M-phase (P21/c) Hf₀.₅Zr₀.₅O₂ (111) film with 6 layers of metal ions and vacuum on both sides, Hf–Zr alternating planes, no adsorbates, 2 Y_Hf + 1 V_O / 49 Å², dopants in the outermost cation layer; PBEsol on r2SCAN+rVV10 geometries (remark: the same calculation in r2SCAN+rVV10 missed its lab check); segregation energy relative to the middle of the film (negative = favorable) -0.899 eV per Y